{"compound": "monoclinic Ni4Cd3Ge3", "space_group": "P2/m, no. 10", "system": "pressure: 10 GPa", "method": "PBEsol", "length of lattice vector a [Å]": 4.998, "b-axis length [Å]": 3.950, "c-axis length [Å]": 7.248, "ρ_calc [g/cm³]": 9.166, "average nearest-neighbour interatomic distance [Å]": 2.388, "shortest Cd–X distance (X in the first shell) [Å]": 2.513}
{"compound": "trigonal ordered Ga0.5Al0.5As", "space_group": "P3m1, no. 156", "system": "(0001) biaxial strain, ε = +1.5%", "method": "PBEsol", "length of lattice vector a [Å]": 4.070, "c-axis length [Å]": 19.68, "ρ_calc [g/cm³]": 4.350, "average nearest-neighbour interatomic distance [Å]": 2.475, "shortest As–X distance (X in the first shell) [Å]": 2.472, "longest As–X distance (X = first-shell neighbor) [Å]": 2.488}
{"compound": "hexagonal Eu3Y2Bi3", "space_group": "P63/mcm, no. 193", "method": "PBE+U", "length of lattice vector a [Å]": 9.509, "c-axis length [Å]": 6.847}
{"compound": "monoclinic ordered Si0.5Ge0.5O2", "space_group": "P21/c, no. 14", "system": "(001) biaxial strain, ε = +2.25%", "method": "r²SCAN", "length of lattice vector a [Å]": 5.219, "b-axis length [Å]": 4.405, "c-axis length [Å]": 5.089, "ρ_calc [g/cm³]": 5.162, "average nearest-neighbour interatomic distance [Å]": 1.785, "shortest O–X distance (X in the first shell) [Å]": 1.772}